Computed values

Formula, Space group, Method, ΔEf [eV per atom]
IrMoTi3, No. 63, PBEsol, -0.52